DFT results

pentatitanium trisilicide [P63/mcm, hexagonal], B interstitial, B2H6 and H2 partial pressures of 1 bar each, compound formation neglected by r²SCAN (remark: not checked against measurements; beyond the dilute limit, so only a formal value) → log10 of the boron solubility (atoms per host atom) at 100 °C 19.8, log10 of the boron solubility (atoms per host atom) at 400 °C 12.9, log10 of the boron solubility (atoms per host atom) at 800 °C 9.8
trimolybdenum silicide [Pm-3n, cubic], B interstitial, B2H6 and H2 partial pressures of 1 bar each, compound formation neglected by RPBE on rescaled r2SCAN geometries (remark: not checked against measurements) → log10 of the boron solubility (atoms per host atom) at 100 °C -36.3, log10 of the boron solubility (atoms per host atom) at 400 °C -17.5, log10 of the boron solubility (atoms per host atom) at 800 °C -8.7
Nb4N3 [I4/mmm], interstitial B, under 1 bar each of B2H6 and H2, if no compound forms by RPBE on rescaled r2SCAN geometries (remark: not checked against measurements; beyond the dilute limit, so only a formal value) → log10 of the boron solubility (atoms per host atom) at 100 °C 15.8, log10 of the boron solubility (atoms per host atom) at 400 °C 10.6, log10 of the boron solubility (atoms per host atom) at 800 °C 8.3
HfC [Fm-3m], interstitial B, under 1 bar each of B2H6 and H2, if no compound forms by r²SCAN (remark: not checked against measurements) → log10 of the boron solubility (atoms per host atom) at 100 °C -33.6, log10 of the boron solubility (atoms per host atom) at 400 °C -16.1, log10 of the boron solubility (atoms per host atom) at 800 °C -7.9